Calculated properties

With PBEsol ΔSCF on r2SCAN+rVV10 geometries, we obtain for an F atom (bonded to Al of the surface) of reacted SiF4 (split into F3Si (on Al, F and O) and F (on Al)) on F/a-Al$_{2}$O$_{3}$ at 7.2 F atoms nm⁻² (adsorbed at an areal density of 0.90/nm²) (remark: not checked against measurements; one small patch, and a learned potential made the glass; the surface is metastable, as it has a lower form; other products may be lower) a F 1s core-level shift (CLS) from the line of F bound to Si in gas-phase SiF$_{4}$ of -3.43 eV.